First-principles data

| Crystal | Space group | Case | Theory | Result | measured |
|---|---|---|---|---|---|
| CaGa2P2 | P63/mmc | - | r²SCAN+rVV10 | ρ 3.87 g/cc; decomposition energy (negative if stable) -36 meV/atom; crystal binding energy relative to isolated atoms 3.89 eV per atom | density = 3.853 g/cm³ (hexagonal, single crystal, 200 K, X-ray density) |
| Ca3PbS4 | R-3m | - | HSE | computed smallest direct gap 2.99 eV; ρ 3.93 g/cc; decomposition energy (negative if stable) 13 meV/atom | - |
| La5YF18 | C2 | - | r²SCAN | ρ 5.84 g/cc; decomposition energy (negative if stable) 12 meV/atom; crystal binding energy relative to isolated atoms 6.14 eV per atom | - |
| ZnCrO4 | Cmcm | - | HSE | computed band gap 3.34 eV | - |
| Y2IrPtP2 | P-6m2 | non-spin-polarized | r²SCAN | ΔEf -1.41 eV per atom | - |
| YSbSe | P4/nmm | - | rev-vdW-DF2 | net spin moment 0.00 Bohr magnetons per atom | - |
| BaMg2Al2N4 | C2/m | - | r²SCAN | volume 13.0 A^3/atom | - |
| BaSr2Ge2N2 | P21/m | - | r²SCAN+rVV10 | plasma frequency anisotropy ωp,max/ωp,mid 5.6 | - |